First-principles data

monoclinic HfO₂(010) with molybdenum(110) top and bottom electrodes, Mo atom (bonded to 1 H at 1.78 Å and 10 Mo at 2.69 to 3.15 Å; bonded to the added H; in the electrode's outer plane) at H on O's site (1.8 Å into the monoclinic HfO2(010) from the electrode's outer plane) in a stack; PBEsol ΔSCF on r²SCAN geometries (remark: atoms' shifts narrowly missed their lab check; one small model of the interface; atoms move off their sites); Mo 3d5/2 BE (vs. E_F, calibrated to one measured line): 228.00 eV; Mo 3d BE shift vs. the mean BE inside the defect-free electrode: -0.18 eV; initial-state Mo 3d CLS vs. the mean electrode-interior line without the defect: -0.13 eV; screening contribution to the Mo 3d binding-energy shift, referenced to the average inside the electrode of the defect-free stack: -0.05 eV
clean Mo(110), surface Mo atom (bonded to 10 Mo, and to O of the adsorbate; 0.2 Å above the adsorbate-free surface's top heavy atom; one of 3 alike) beside intact adsorbed Hf(OtBu)4, surface coverage 0.65 nm⁻²; PBEsol ΔSCF on r²SCAN+rVV10 geometries (remark: its lab check passed, but had no case like this); Mo 3d5/2 binding energy (referenced to the Fermi level, calibrated to one measured line): 227.93 eV; E_B(Mo 3d5/2) − E_B(substrate Mo 3d5/2): 0.03 eV